| Crystal | Case | Method | Remark | Bond length O-H [Å] | Bond length O-O [Å] | Bond length O-Si (to the surface) [Å] | Hydrogen-bond length from H to its acceptor (donated to O) [Å] | Height above the adsorbate-free surface's top heavy atom [Å] |
|---|---|---|---|---|---|---|---|---|
| dehydrated amorphous SiO2 with strained, exposed Si sites and 1.4 free OH/nm² | O atom (bonded to H and O, and to Si of the surface; donating an H bond to O) of intact adsorbed H2O2, θ = 0.69 nm⁻² | r2SCAN+rVV10 | one small patch, and a learned potential made the glass; the surface is metastable, as it has a lower form | 1.01 | 1.46 | 1.82 | 1.62 | 0.2 |